According to r²SCAN, orthorhombic Ti6IrC4 [Cmcm, No. 63] has a permittivity at 633 nm (ε1) of 5.0 and a permittivity at 633 nm (ε2) of 18.
According to r²SCAN, YZn2Ga [P63/mmc] has a permittivity at 633 nm (ε1) of 4.4 and a permittivity at 633 nm (ε2) of 44.
At the r²SCAN level, Pd3ScO6 [Cmmm] shows a permittivity at 633 nm (ε1) of 12 and a permittivity at 633 nm (ε2) of 11.
According to r²SCAN, monoclinic SrPd3P [Cm, No. 8] has a permittivity at 633 nm (ε1) of 4.1 and a permittivity at 633 nm (ε2) of 16.
At the r²SCAN level, hexagonal Sc5ZnIn3 [P63/mcm, No. 193] shows a permittivity at 633 nm (ε1) of -4.5 and a permittivity at 633 nm (ε2) of 11.
According to r²SCAN, tetragonal YSc5Ru4 [P4/mmm, No. 123] has a permittivity at 633 nm (ε1) of 3.1 and a permittivity at 633 nm (ε2) of 11.
According to r2SCAN+rVV10, tetragonal Cu2MgAlTe4 [I-42m, No. 121] has a permittivity at 633 nm (ε1) of 5.0 and a permittivity at 633 nm (ε2) of 0.86.
According to r²SCAN, AgAu5In2 [Pbam] has a permittivity at 633 nm (ε1) of -17 and a permittivity at 633 nm (ε2) of 13.
According to r²SCAN, monoclinic Ti6C2ON3 [C2/m, No. 12] has a permittivity at 633 nm (ε1) of -7.0 and a permittivity at 633 nm (ε2) of 6.6.
At the r²SCAN level, tetragonal V8Fe [I4/mmm, No. 139] shows a permittivity at 633 nm (ε1) of -0.56 and a permittivity at 633 nm (ε2) of 26.
According to r2SCAN+rVV10, rhombohedral Y8SiP3Te4 [R-3m, No. 166] has a permittivity at 633 nm (ε1) of 6.0 and a permittivity at 633 nm (ε2) of 7.6.
According to r²SCAN, orthorhombic Ta3Ru5 [Pbam, No. 55] has a permittivity at 633 nm (ε1) of 19 and a permittivity at 633 nm (ε2) of 26.
According to r²SCAN, cubic MnNiCuAl [F-43m, No. 216] has a permittivity at 633 nm (ε1) of -2.4 and a permittivity at 633 nm (ε2) of 10.
At the r²SCAN level, MoFeNi2 [I4/mmm] shows a permittivity at 633 nm (ε1) of 7.9 and a permittivity at 633 nm (ε2) of 33.
According to r²SCAN, orthorhombic Li2NbO3 [Immm, No. 71] has a permittivity at 633 nm (ε1) of 0.82 and a permittivity at 633 nm (ε2) of 0.25.
At the r²SCAN level, tetragonal Mg2Pt5CuB2 [P4/mbm, No. 127] shows a permittivity at 633 nm (ε1) of -2.2 and a permittivity at 633 nm (ε2) of 20.